First-principles data

[PBE0] CsNaGeF₆ (space group P312, no. 149): calculated bandgap = 9.06 eV
[mBEEF] Ni4IrPdGe2 (space group P-4m2): calculated bandgap = 0.00 eV
[HSE06] K₂LiGaF₆ (space group Fm3̄m, no. 225), under an applied pressure of 7.5 GPa: calculated bandgap = 9.48 eV
[LDA+U] BaAl₂Zr₂O₈ (space group P3̄, no. 147): calculated bandgap = 4.09 eV